{"compound": "sapphire (Al2O3)", "system": "Al-site Hf next to Al-site Si (HfAl–SiAl), charge +1, spin 1/2, about C3 symmetry, nucleus: Al with 6 O at 1.83 to 2.05 Å, 3.37 Å from the atom with the most spin, mean of 3 alike", "method": "PBEsol on HSE06 geometries", "remark": "this charge is never the stable one", "²⁷Al quadrupolar coupling constant [MHz]": 3.73, "∫(ρ↑ − ρ↓) dV over the atom's Voronoi cell [electrons]": 0.002}
{"compound": "2H-AlN", "system": "Al-site B next to Al-site Si (BAl–SiAl), charge 0, spin 1/2, about C1 symmetry, nucleus: Al with 4 N at 1.88 to 1.95 Å, 3.21 Å from the atom with the most spin", "method": "HSE06 hybrid DFT", "²⁷Al quadrupolar coupling constant [MHz]": -4.27, "asymmetry parameter η": 0.85, "∫(ρ↑ − ρ↓) dV over the atom's Voronoi cell [electrons]": 0.022, "PAW-sphere s spin population of the atom [electrons]": 0.009, "PAW-sphere p spin population of the atom [electrons]": 0.007, "d-orbital spin population in the atom's PAW sphere [electrons]": 0.001}